DFT results

At the r2SCAN+rVV10 shifted to the HSE06 gap level, Rb4BeSb2 [R-3m] shows a refractive index at long wavelengths of 2.25, an electronic permittivity of 5.05, a refractive index at 589 nm of 2.71, a birefringence at long wavelengths of 0.369, a birefringence at 589 nm of 0.753 and an onset of direct absorption at 1 per μm of 2.28 eV.
At the r2SCAN+U level, SrMg14FeO16 [Pmmm] shows a distance to the next valence band of its spin of 0.54 eV.
At the r2SCAN+rVV10 level, Sr3Ca2Sb3 [P63/mcm] shows a net spin moment (with spin-orbit coupling) of 0.98 μB per formula unit.
According to r2SCAN+rVV10, C16H24N2NiO14S2 [P-1] has a mean Bader basin volume (N) of 6.9 Å³, a mean Bader basin volume (H) of 3.8 Å³, a mean Bader basin volume (Ni) of 8.9 Å³, a mean Bader basin volume (C) of 9.4 Å³, a mean Bader basin volume (O) of 16.5 Å³ and a mean Bader basin volume (S) of 24.5 Å³.
At the r2SCAN+rVV10 level, Na3AgBr4 [Pm-3m] shows a mean Bader charge (Na) of 0.87 e, a mean Bader charge (Ag) of 0.52 e and a mean Bader charge (Br) of -0.78 e.
At the r2SCAN+SOC level, Li2TlBi3S6 [C2/m] shows a valence spin splitting of 0.00 meV, a valence spin splitting coefficient α of 0.00 eV Å, a conduction spin splitting of 0.00 meV and a conduction spin splitting coefficient α of 0.00 eV Å.
According to r2SCAN, Nb4V2Si3C3 [C2/c] has a volume of 12.9 Å³/atom.
According to r2SCAN, Pd2Cu4Au3 [C2/m] has a mean interband ε2 from 800 to 2500 nm of 15.
At the r2SCAN level, Y3PdPt8 [R3m] shows a colour CIELAB (L*) of 81, a colour CIELAB (a*) of -1, a colour CIELAB (b*) of 0.00 and a colour CIELAB (C*) of 1.
At the r2SCAN level, Ti4W2Ge5 [Ibam] shows a volume of 15.7 Å³/atom.
At the r2SCAN+U level, CuNiSnO4 [Imma] shows an energy above hull of 87 meV/atom, a density of 6.45 g/cm³ and a formation energy with spin-orbit coupling of -1.338 eV/atom.
At the r2SCAN+rVV10 level, bromine pentafluoride (BrF5) [Cmc21] shows a distance to the next valence band of 0.54 eV.